Computed values

According to DFT-PBEsol, Ca₃TeO₆ (space group R3̄) has an average volume per atom of 13.2 A^3/atom.
At the DFT-r2SCAN level, ordered FeGa₀.₂₅Al₀.₇₅ (space group Pmmm) shows an average volume per atom of 12.8 A^3/atom.
At the DFT-r2SCAN level, ThTaC₂ (space group Pnma) shows an average volume per atom of 15.0 A^3/atom.
At the DFT-HSE06 level, ScTe5 (space group Cmcm) shows an average volume per atom of 35.6 A^3/atom.
At the DFT-r2SCAN level, Cu2CdSiSe2S2 (space group C2) shows an average volume per atom of 20.7 A^3/atom.
At the r²SCAN+rVV10 level, K₂ZnSe₂ (space group Ibam) shows an average volume per atom of 28.7 A^3/atom.
At the DFT-r2SCAN level, Zr4CoPd (space group P4/mcc) shows an average volume per atom of 19.2 A^3/atom.
According to DFT-r2SCAN, YPt₂Si (space group Pnma) has an average volume per atom of 17.4 A^3/atom.